r2SCAN+rVV10 predicts that Al-doped zinc-blende ZnO (12.5% of cation sites) with 6.25% compensating cation vacancies (fully relaxed Zn39Al6O48 supercell, one special quasi-random structure) (remark: not checked against measurements) has an energy relative to the wurtzite phase of 23.6 meV per formula unit.